Calculated properties

Calculations on MgNi4O5(O2)2 [P2/c] with r2SCAN+U yield an average net Bader charge per Mg atom of 1.78 e, an average net Bader charge per Ni atom of 1.37 e and an average net Bader charge per O atom of -0.81 e.

With r²SCAN, we obtain for V2Fe4GeSi [P4/mmm] a Fe–Si nearest-neighbor distance of 2.45 angstrom, a V–Fe nearest-neighbor distance of 2.45 angstrom and a Fe–Ge nearest-neighbor distance of 2.48 angstrom.